First-principles data

r2SCAN+U run on MgVO2 (Fd-3m) (remark: not an altermagnet) finished: current spin polarization P (maximized over direction) = 0.00 %, maximum altermagnetic spin splitting = 0.00 eV, average altermagnetic spin splitting = 0.000 eV
diffusion Monte Carlo on cohesion (with LDA's fixed nodes, against r2SCAN) run on LiAl(CO3)2 (R-3) finished: DMC correction to E_coh = -0.04 eV per atom
r2SCAN+rVV10 run on BiGaO₂(CO₃) (P2₁/c) finished: calculated lowest direct bandgap = 4.11 eV
r2SCAN run on La₃Al₇ intermetallic (Cmcm) finished: E_f = -0.50 eV per atom
r2SCAN run on YCoHfN3 (Pnma) finished: E_f = -1.33 eV per atom
r2SCAN+DMFT at 600 K with a fixed double counting run on VSi₆C₆HS₂ (P3m1), double counting: fixed, bands: r2scan, kelvin: 600 finished: magnetic-ion share of the DMFT DOS at the gap edge where that share is smaller (0 if gapless or if a wide band sets the gap) = 0.00 %
vdW-DF3-opt2 run on MgAl₂SbAsSe₄ (P3m1) finished: crystal density = 4.26 g/cm³, decomposition energy ΔE_d (compound minus competing phases) = 40 meV atom⁻¹
r2SCAN+U run on Sr₂V₂O₅ (strontium vanadium oxide) (Ama2) finished: compression modulus = 127 GPa